First-principles data

Crystal	Symmetry	System	Theory	Remark	Uniaxial-strain ideal strength σ$_{ideal}$ at the first Cauchy stress maximum [GPa]	Nominal tensile strain at the stress maximum [%]
tetragonal TaAl$_{3}$	I4/mmm, #139	D0₂₂ structure, uniaxial strain (not stress) normal to (001), lateral lattice constrained	RPBE	not checked against measurements; in r2SCAN an instability sets in before the peak	27.7	24
cubic Ru	Fm$\bar{3}$m, #225	one-dimensional strain normal to (111), laterally clamped	DFT (PBEsol)	not checked against measurements; in r2SCAN an instability sets in before the peak	56.7	21
tetragonal NbAl$_{3}$	I4/mmm, #139	D0₂₂ structure, uniaxial strain (not stress) normal to (100), lateral lattice constrained	RPBE	not checked against measurements; in r2SCAN an instability sets in before the peak	27.0	24